At the LC-ωPBE-D3(BJ)/SMD//B3LYP-D4 with no outer waters level, the aqueous conversion of [Zn(C3H2O4)(OH)(H2O)3]⁻ (distorted trigonal bipyramidal, singlet, ligand bound by 1 carboxyl O) to [Zn(C3H2O4)(OH)(H2O)2]⁻ (tetrahedral, singlet, ligand bound by 1 carboxyl O) (balanced by liquid water; ligand, in any protonation state: malonate) (remark: not checked against measurements) shows a ΔG⦵ at 25 °C of -13.5 kJ/mol. According to r²SCAN-D4//ωB97X-D3(BJ), dissociative electron attachment to gas-phase Y(OH)$_{3}$ forming OH⁻ and Y(OH)$_{2}$ (remark: not checked against measurements) has a thermodynamic threshold energy at 0 K of 3.54 eV. At the ωB97M-V/SMD//B3LYP-D4 with no outer waters level, [CeF2(H2O)6]⁺(aq) + F⁻(aq) ⇌ [CeF3(H2O)3](aq) + 3 H2O (remark: this method missed its lab check; the method's mean absolute error on like measurements is 8.1 log units) shows a log K for binding at 25 °C of 13.3 and a standard free energy of reaction (ΔG°_r, 25 °C) of -76.2 kJ/mol. At the r²SCAN+rVV10 level, cubic zinc-blende GaN with 8.33% of the cations substituted by Zn and 8.33% by Ti (stress-free, one quasi-random Ga40Zn4Ti4N48 cell) shows a V/N$_{cation}$ of 22.86 Å³. At the HISS level, a vacancy of C in 4H-SiC (P63mc) (on the quasi-cubic site of C, net spin 0 μB at charge 0 and 1 μB at charge -1) (remark: one charge is never the lowest (negative U)) shows a ΔQ in the one-dimensional configuration coordinate diagram (0/-1) of 2.25 amu^½ Å and a maximum atomic displacement between charge states 0 and -1 of 0.23 Å. At the DD-RSH-CAM level, lithium incorporated on the yttrium sublattice in cubic Y$_{2}$O$_{3}$ (on the 8a site with 6 O neighbours at a mean 2.28 Å) shows a zero-phonon transition energy for electron capture by the q = -1 defect of 4.48 eV, a lattice reorganization energy λ (e⁻ capture, initial q = -1) of 1.41 eV, an average phonon energy ⟨ħω⟩ for electron trapping at a defect of charge -1 of 50 meV, a lower-bound estimate of the Huang–Rhys parameter S for electron trapping in charge state -1 of 28.0, a classical barrier height E$_{b}$ for radiationless electron capture at defect charge -1 of 1.67 eV and a luminescence peak if a centre of charge -1 captures an electron radiatively of 3.07 eV. At the LAK + defect scattering theory level, Re on Cu's site in CuAl2 (I4/mcm) (remark: not checked against measurements) shows an average residual resistivity per at.% over crystal directions, dilute limit of 15.4 μΩ cm per at.%. At the optB88-vdW//rev-vdW-DF2 level, the elementary step CHC* → CH* + C* on RuAl(100) with Al termination (remark: not checked against measurements) shows a ΔE of reaction with adsorbates at infinite separation of 0.88 eV. At the r²SCAN+rVV10 on rescaled PBEsol geometries level, the In solute atom at the (111) surface of Cu (Fm-3m, #225) (unreconstructed, with the A step (close-packed, with a square microfacet), on the vicinal (557) surface with terraces 12.4 Å wide, one In per 7.6 Å of step) (remark: not checked against measurements; sensitive to the k-mesh) shows a terrace-to-step segregation energy (lowest-energy site on each, positive for enrichment at steps) of 0.13 eV, a change in step formation energy per unit length when In moves from a terrace site to a step site of -17 meV/Å, a log10 of the step-to-terrace site occupancy ratio (most stable site of each, dilute Boltzmann estimate at 25 °C) of 2.2, a log10 of the step-to-terrace site occupancy ratio (most stable site of each, dilute Boltzmann estimate at 200 °C) of 1.4 and a log10 of the step-to-terrace site occupancy ratio (most stable site of each, dilute Boltzmann estimate at 400 °C) of 1.0. According to PBEsol ΔSCF on r²SCAN+rVV10 geometries, an O atom (bonded to C, and to 2 Ru of the surface; accepting an H bond from O) of intact adsorbed hexafluoroacetylacetone (enol) on Ru(0001), with a quarter layer of O in hcp hollows (2×2) (coverage 0.99 per nm²) (remark: not checked against measurements) has a core-level O 1s binding-energy shift (relative to O bonded to C in gaseous Hhfac, after adding the adsorbate-free surface's work function) of -2.55 eV. At the r²SCAN-D4//ωB97X-D3(BJ) level, Pt⁺ production in the gas phase through e⁻ + PtO → Pt⁺ + O + 2e⁻ (remark: not checked against measurements; includes a large, rough spin-orbit shift) shows a thermodynamic threshold energy at 0 K of 13.81 eV. At the TASK level, missing O atom with 2 F atoms added, near the boundary of amorphous HfO$_{2}$ on amorphous In$_{2}$O$_{3}$ (6.5 Å into the amorphous In2O3 from interface 1) (remark: one site in one model; shallow levels aren't counted) shows an equilibrium charge state for E$_{F}$ = E$_{VBM}$ of a-In$_{2}$O$_{3}$ of 1 e and an equilibrium defect charge in the n-type limit, E$_{F}$ = E$_{C}$ of amorphous In$_{2}$O$_{3}$ of 0.00 e. At the transition-state theory on RPBE with PBEsol's prefactor level, an adsorbed Mo monomer at a type-B step (triangular microfacet) on Pt(111) (remark: the same calculation in r2SCAN+rVV10 missed its lab check on barriers; the adatom is metastable, as it's lower once it enters or rearranges the surface) shows a k$_{hop}$,down per path (T = 25 °C) of 0.050 s⁻¹, a k$_{hop}$,down per path (T = 100 °C) of 34 s⁻¹, a k$_{hop}$,down per path (T = 250 °C) of 57000 s⁻¹ and a k$_{hop}$,down per path (T = 400 °C) of 3.5e+06 s⁻¹. According to vdW-DF2, O adatom on clean β-Mo$_{2}$N(001) (coverage 0.69 per nm²) (remark: the same calculation in r2SCAN+rVV10 missed its lab check; the surface is metastable, as it has a lower form) has an adsorption energy E$_{ads}$ (negative = exothermic) of -5.92 eV and an adsorption energy relative to ½ O$_{2}$ of -3.22 eV. According to DFT-r2SCAN, an In atom (bonded to 6 O; 2.93 Å from the defect) at interstitial H (charge -1; as H on metal; nearest metals In at 1.8 Å, In at 2.5 Å, In at 2.9 Å, In at 3.2 Å and Zn at 3.3 Å) in amorphous In-Ga-Zn oxide (In:Ga:Zn = 2:1:3) (remark: such values missed their lab check, which had only other elements; a learned potential made the glass; usually not the lowest form at this charge) has a ¹¹⁵In NMR quadrupolar coupling parameter C_Q of -99 MHz and an asymmetry parameter η of the electric field gradient tensor of 0.54. At the scalar-relativistic ωB97M-V level, an isolated pair of neutral Ne and Sn atoms (lowest electronic state found, relative to the separate atoms) (remark: not checked against measurements) shows a pair interaction energy at an interatomic distance of 0.5 Å of 988.1 eV, a pair interaction energy at an interatomic distance of 0.6 Å of 559.1 eV, a pair interaction energy at an interatomic distance of 0.7 Å of 337.4 eV, a pair interaction energy at an interatomic distance of 0.8 Å of 215.4 eV, a pair interaction energy at an interatomic distance of 0.9 Å of 141.1 eV and a pair interaction energy at an interatomic distance of 1 Å of 89.14 eV. At the optB88-vdW//rev-vdW-DF2 level, the reaction CH3C(CH3)N* → CH3C(CH2)N* + H* on Si-terminated CoSi2(111) (remark: the same calculation in rev-vdW-DF2 missed its lab check) shows an E$_{TS}$ − E$_{IS}$, with the adsorbed reactant as initial state of 1.54 eV. At the RPBE level, a single Mo adatom at a close-packed step on vicinal Ir(100) (remark: the same calculation in r2SCAN+rVV10 missed its lab check on metal adatoms) shows a ΔE$_{ads}$ at the bottom of the step, from the free atom (negative for exothermic adsorption) of -5.982 eV. At the r²SCAN+rVV10 level, a free-standing (001) film of 6 cation layers cut from polar orthorhombic (Pca21) Hf0.5Zr0.5O2 (polar axis c, Hf and Zr in alternate planes, 1×2 cell, with 1 × (OH⁻ added on the positive face and H⁺ added on the negative face) per 53 Å² cell) (remark: not checked against measurements) shows an effective coordination number in cation layer 1, counted from the positively polarized surface of 5.2, an effective coordination number in cation layer 2, counted from the positively polarized surface of 6.8, an effective coordination number in cation layer 3, counted from the positively polarized surface of 6.4, an effective coordination number in cation layer 4, counted from the positively polarized surface of 6.7, an effective coordination number in cation layer 5, counted from the positively polarized surface of 6.6 and an effective coordination number in cation layer 6, counted from the positively polarized surface of 5.4. According to DFT-r2SCAN, interstitial N at the asymmetric 52.2° grain boundary (3 -4 0)/(2 -11 10) (Σ75) in bcc Mo (site ranked 47 of 147 from the most stable by a learned potential, 0.67 solute atoms per nm²) has a smallest distance between an nitrogen atom and any molybdenum atom of 2.04 Å, a Bader charge of the N solute of -1.45 e and a Voronoi cell volume of the N solute of 11.5 Å³. According to rev-vdW-DF2//r²SCAN+rVV10, the reaction O-H* + MoF6 → O-MoF5* + HF (with that O pulled off the surface) on amorphous HfO2 with 6.7 OH per nm² (1.19 nm² cell) (remark: not checked against measurements; one patch of a glass that a learned potential made; other bonds change too) has a reaction energy to the adsorbed products, relative to the separated reactants of -1.76 eV, a reaction energy between isolated reactants and isolated products of -1.06 eV and a by-product desorption energy of 0.70 eV. According to DFT-r2SCAN, rock salt AlN with Sr on 4.17% of the cation sites and Sn on 4.17% of the cation sites (stress-free, one quasi-random Al44Sr2Sn2N48 cell) (remark: the same calculation in r2SCAN+rVV10 missed its lab check) has a ΔE relative to wurtzite of 445.9 meV per formula unit. According to DFT-PBEsol, randomly located nitrogen vacancy defects (V_N) in titanium nitride TiN (Fm-3m, #225) (5.8 per 100 lattice sites, or 12% of the N sites) has a typical spacing from one nitrogen atom to the closest other nitrogen atom of 2.96 Å, a typical d$_{NN}$(N→Ti) of 2.05 Å and a typical spacing from one titanium atom to the closest other titanium atom of 2.89 Å. According to r²SCAN+rVV10, a 3-atom Ru cluster on Ge(100)-(2×1), with one H on each dimer atom (lowest form found, including any reaction with the surface) (remark: this method missed its lab check; it reacts with the surface, and a lower structure may well be missing) has an energy released per atom when isolated adatoms aggregate into the cluster (positive if exothermic) of 0.79 eV, an energy per atom above the bulk-metal reference of 1.78 eV and a cohesive energy per atom of the adsorbed cluster, including its bonding to the surface, vs. free atoms (positive = bound) of 4.89 eV.